Simulation summary

compound & space group & system & method & remark & result \\
\hline
InN & - & (10$\bar{1}$0) face, 6.1 Å film & PBE & doubtful: it includes the strain energy of another functional's geometry & surface energy γ 1.17 J m-2 \\
FeNi$_2$Pt$_2$ & R$\bar{3}$m & - & PBEsol & - & lattice parameter along the a axis 2.644 angstrom; c 31.63 angstrom; density ρ 14.65 g/cm3; average nearest-neighbor distance ⟨d$_{NN}$⟩ 2.517 angstrom; minimum nearest-neighbour distance 2.439 angstrom \\